First-principles data

* Al(iPr-amd)(C2H5)2 adsorbed on Al/Co-terminated CoAl(110), iPr-amd: N,N'-diisopropylacetamidinate: rev-vdW-DF2 (remark: some starts fell apart, so it may be short-lived) r(Al–N) within the adsorbate 2.21 Å, length of the longest C-N bond within the adsorbed species 1.51 Å